Simulation summary

TiTaSi4 in F222, #22, (1 1 0)-oriented surface, 6.2 Å slab by PBEsol => nearest-neighbor distance averaged over all atoms 2.441 angstrom, film thickness t from the outermost nuclear positions 5.553 angstrom, minimum distance between any two atoms 2.374 angstrom
w-boron nitride, (11-20)-oriented surface, 12.8 Å slab by PBE => nearest-neighbor distance averaged over all atoms 1.527 angstrom, film thickness t from the outermost nuclear positions 11.41 angstrom, minimum distance between any two atoms 1.417 angstrom
1T-tin diselenide, 2D sheet, 1-layer by PBE+D3(BJ) => nearest-neighbor distance averaged over all atoms 2.728 angstrom, thickness between the outermost atoms 3.203 angstrom, a-axis length 3.825 angstrom
CdBiS2Br in C2/m, #12, (0 1 0)-oriented surface, 6.0 Å slab by r2SCAN => nearest-neighbor distance averaged over all atoms 2.609 angstrom, film thickness t from the outermost nuclear positions 4.157 angstrom, minimum distance between any two atoms 2.437 angstrom
SnGe2SeTe2 in P3m1, #156, (11-20)-oriented surface, 4.2 Å slab by r2SCAN => nearest-neighbor distance averaged over all atoms 2.703 angstrom, film thickness t from the outermost nuclear positions 1.985 angstrom, minimum distance between any two atoms 2.603 angstrom
Si5CGe4 in R3m, #160, (11-20)-oriented surface, 5.6 Å slab by PBEsol => nearest-neighbor distance averaged over all atoms 2.260 angstrom, film thickness t from the outermost nuclear positions 4.803 angstrom, minimum distance between any two atoms 1.595 angstrom
B19 MoPt, (1 0 0)-oriented surface, 4.5 Å slab by PBE => nearest-neighbor distance averaged over all atoms 2.621 angstrom, film thickness t from the outermost nuclear positions 2.344 angstrom, minimum distance between any two atoms 2.576 angstrom
rhenium in P63/mmc, #194, (10-11)-oriented surface, 8.7 Å slab by PBE => nearest-neighbor distance averaged over all atoms 2.658 angstrom, film thickness t from the outermost nuclear positions 7.121 angstrom, minimum distance between any two atoms 2.603 angstrom